Computed values

compound & space group & case & theory & remark & result \\
\hline
Y2ScInN4 & P4/mmm, tetragonal & (001) in-plane biaxial strain of +3% & r2SCAN meta-GGA & - & cell volume per atom 14.0 Å^3/atom \\
Rb2PbGeBr6 & R-3, rhombohedral & at 3 GPa & r2SCAN meta-GGA & without LO-TO splitting & top zone-centre optical mode 181 cm^-1 \\
Cu2ZnGeTe4 & I-4 & -1.5% biaxial strain in the (001) plane & GGA-PBEsol & without LO-TO splitting & top zone-centre optical mode 216 cm^-1 \\
Ga3AlN2P2 & Cm, monoclinic & - & SCAN+rVV10 & doubtful: it includes the strain energy of another functional's geometry & enthalpy of formation -0.49 eV per atom \\
Zr2VRe & R-3m, rhombohedral & - & optB86b-vdW & - & DOS within ~0.4 eV of E_F 0.946 states/eV per atom; largest local spin magnetic moment μ_spin 1.932 μB \\
Sc2InAlGaN5 & Cm & - & r2SCAN meta-GGA & - & conduction-band effective mass 0.59 m_0 \\
NaGaS2 & P-3m1, trigonal & - & HSE06 hybrid DFT & doubtful: it includes the strain energy of another functional's geometry & enthalpy of formation -0.92 eV per atom \\
BaPb2O3 & Imma & - & LAK & doubtful: it includes the strain energy of another functional's geometry & enthalpy of formation -1.92 eV per atom \\